{"compound": "reaction Hf(MeCp)2* + H* → Hf(MeCp)* + MeCpH* on Si-terminated HfSi(210) (axes b < c < a)", "system": "MeCpH: 1-methylcyclopentadiene", "method": "r2SCAN+rVV10//rev-vdW-DF2", "remark": "this method puts whole depositions too far uphill", "reaction energy (each species adsorbed separately) [eV]": 0.60}
{"compound": "gaseous Fe(CO)3(NCMe)", "system": "name: (acetonitrile)tricarbonyliron", "method": "G0W0@ωB97X-D3(BJ)//ωB97X-D3(BJ)", "remark": "not checked against measurements", "binding energy of occupied level 1 (counted from the highest, with levels of like energy grouped) [eV]": 6.6, "binding energy of occupied level 2 (counted from the highest, with levels of like energy grouped) [eV]": 6.8, "binding energy of occupied level 3 (counted from the highest, with levels of like energy grouped) [eV]": 7.2, "binding energy of occupied level 4 (counted from the highest, with levels of like energy grouped) [eV]": 7.7, "binding energy of occupied level 5 (counted from the highest, with levels of like energy grouped) [eV]": 8.1, "binding energy of occupied level 6 (counted from the highest, with levels of like energy grouped) [eV]": 13.6}